{"compound": "Cs2AuIF8", "space_group": "Immm", "method": "r²SCAN shifted to the HSE06 gap", "n(0)": 1.64, "high-frequency dielectric constant": 2.69, "real refractive index (589 nm)": 1.66, "long-wavelength refractive-index anisotropy": 0.222, "Δn(589 nm)": 0.241, "V-number": 42}
{"compound": "LiBC2O4F2·2H2O", "space_group": "P21/c", "method": "r²SCAN+rVV10 shifted to the HSE06 gap", "n(0)": 1.49, "high-frequency dielectric constant": 2.23, "real refractive index (589 nm)": 1.51, "long-wavelength refractive-index anisotropy": 0.167, "Δn(589 nm)": 0.177, "V-number": 63}
{"compound": "ordered Rb1.5K0.5CO3", "space_group": "P-3m1", "method": "r²SCAN shifted to the HSE06 gap", "n(0)": 1.53, "high-frequency dielectric constant": 2.35, "real refractive index (589 nm)": 1.55, "long-wavelength refractive-index anisotropy": 0.100, "Δn(589 nm)": 0.105, "V-number": 66}
{"compound": "C14H21N3OS", "space_group": "P-1", "method": "r²SCAN+rVV10 shifted to the HSE06 gap", "n(0)": 1.71, "high-frequency dielectric constant": 2.92, "real refractive index (589 nm)": 1.74, "long-wavelength refractive-index anisotropy": 0.133, "Δn(589 nm)": 0.149, "V-number": 29}
{"compound": "MgCoSi2O6 orthopyroxene", "method": "r²SCAN+U shifted to the HSE06 gap", "n(0)": 1.69, "high-frequency dielectric constant": 2.85, "real refractive index (589 nm)": 1.70, "long-wavelength refractive-index anisotropy": 0.012, "Δn(589 nm)": 0.013, "V-number": 64}
{"compound": "Mn(VO)2(PO4)2·4H2O", "space_group": "I4/m", "method": "r²SCAN+U shifted to the HSE06 gap", "n(0)": 1.71, "high-frequency dielectric constant": 2.93, "real refractive index (589 nm)": 1.74, "long-wavelength refractive-index anisotropy": 0.204, "Δn(589 nm)": 0.226, "V-number": 37}
{"compound": "rubidium sulfide", "space_group": "Pnma", "method": "r²SCAN+rVV10 shifted to the HSE06 gap", "n(0)": 1.86, "high-frequency dielectric constant": 3.46, "real refractive index (589 nm)": 1.94, "long-wavelength refractive-index anisotropy": 0.019, "Δn(589 nm)": 0.025, "V-number": 15}
{"compound": "Rb2CaCdCl6", "space_group": "Fm-3m", "method": "r²SCAN+rVV10 shifted to the HSE06 gap", "n(0)": 1.67, "high-frequency dielectric constant": 2.80, "real refractive index (589 nm)": 1.70, "V-number": 44, "direct absorption edge (α = 1 μm⁻¹) [eV]": 6.04, "calculated excess of the optical onset over the energy gap [eV]": 0.36}